Q: What does ωB97M-V//ωB97X-D3(BJ) give for gaseous Ga(NEt2)3 (name: tris(diethylamido)gallium) (remark: not checked against measurements)?
A: The adiabatic ionization energy is 6.91 eV, the adiabatic EA is 0.01 eV and the vertical detachment energy of the anion is 1.17 eV.

Task: estimate the r2SCAN with semicore states result for an O atom (bonded to 1 In and 2 Ga at 1.79 to 2.08 Å) in a-InGaZnO4 (low density, 4.75 g/cc) (quenched sample no. 4, free of defects) (remark: such values missed their lab check; a learned potential made the glass).
Answer: ¹⁷O C_Q 5.56 MHz

Q: What does RPBE give for Ti at the grain boundary of a Σ13 (510)[001] symmetric tilt bicrystal of bcc Mo (1.32 at/nm² of solute) (remark: the same calculation in r2SCAN missed its lab check)?
A: The most negative segregation energy among the sites, from the most stable site in bulk Mo (negative = attractive) is -0.12 eV.

Q: What does scalar-relativistic ωB97M-V give for a two-atom system of uncharged Ar and Te in free space (lowest-energy state found, classical scattering from the repulsive branch, as a function of c.m. collision energy) (remark: not checked against measurements)?
A: The MTCS at 100 eV is 4.79 Å², the MTCS at 300 eV is 2.83 Å², the MTCS at 1000 eV is 1.42 Å² and the MTCS at 3000 eV is 0.688 Å².